DFT results

Crystal & Space group & Case & Method & Remark & Result & experimental value \\
\hline
HgAgBrI & P3m1 & at 3 GPa & revTPSS & doubtful & density of states within about 0.4 eV of the Fermi energy 0.498 states/eV per atom & - \\
Mn2CoNi & Pmmm & +1% biaxial strain in the (001) plane & MEAM (force field) & - & volume per atom 11.7 Å³ per atom & - \\
HfZr$_{3}$O$_{8}$ & P$\bar{4}$m2 & +3.6% uniaxial strain along [001], other dimensions held & DFT (PBEsol) & - & orientationally averaged effective hole mass (harmonic average) 1.323 m_0 & - \\
Cd$_{2}$PbGeAs$_{4}$ & I$\bar{4}$ & - & DFT (PBEsol) & - & formation energy 0.01 eV/atom & - \\
MgHg$_{3}$S$_{4}$ & Amm2 & - & PBE0@PBE & - & calculated E$_{g}$ 1.72 eV & - \\
PbSi$_{2}$CGe$_{2}$ & Cm & on the lattice of SnSi2CGe2 & DFT (PBE) & doubtful & density of states within about 0.2 eV of the Fermi energy 0.282 states/eV per atom & - \\
tetragonal barium metatitanate & - & -1.5% uniaxial strain along [001] & GLLB-SC & - & effective mass of electrons 0.87 m_0 & unstrained BaTiO3 (P4mm): electron mass = 6.5 m_e \\
ScIrSb & P$\bar{6}$2m & - & PET-MAD-S 1.6 (machine-learned potential) & without LO-TO splitting & top zone-centre optical mode 248 cm-1 & - \\